orthorhombic MgGeN2, Ge-on-N antisite defect, site 4a at 0.1 0.14 0.41 by r2SCAN with HSE06 band edges (remark: further charges may be stable) => (2+/1+) CTL above the VBM 1.03 eV, (2+/1+) CTL below the CBM 3.11 eV, (1+/0) CTL above the VBM 1.53 eV, (1+/0) CTL below the CBM 2.61 eV, (0/1−) CTL above the VBM 2.84 eV, (0/1−) CTL below the CBM 1.30 eV